Calculated properties

CTeY2 [R-3m] | r²SCAN | net moment 0.00 μB/atom
Co5FeGa2 [P4/mmm] | r²SCAN | net moment 1.35 μB/atom
LiInSe2 [Pna21] | r²SCAN | net moment 0.00 μB/atom
AlSiSr [P-6m2] | r²SCAN | net moment 0.00 μB/atom
AlSb [F-43m] | r2SCAN+rVV10 | net moment 0.00 μB/atom
Al2GeN4Zn [I-42m] | HSEsol | net moment 0.00 μB/atom
BPSi2 [I-42d] | r²SCAN | net moment 0.00 μB/atom
Ce2Cu2Mg [P4/mbm] | r²SCAN (remark: the magnetic order is undecided) | net moment 0.00 μB/atom
HgLi2Pb [Fm-3m] | r2SCAN+rVV10 | net moment 0.00 μB/atom
Cu3In4N5Sr8 [Immm] | r²SCAN | net moment 0.00 μB/atom
AsTh [Fm-3m] | r²SCAN | net moment 0.00 μB/atom
Cd4O3Se [I-42m] | r²SCAN | net moment 0.00 μB/atom
Mn3Ni12Ta [P4/mmm] | r²SCAN (remark: the magnetic order is undecided) | net moment 1.02 μB/atom
Ag3GeS4 [I-42m] | r²SCAN | net moment 0.00 μB/atom
yttrium francisite (ClCu3O8Se2Y) | r2SCAN+U (remark: the magnetic order is undecided) | net moment 0.20 μB/atom
Al2Te2O5(TeO3)2 [P1] | HSE | net moment 0.00 μB/atom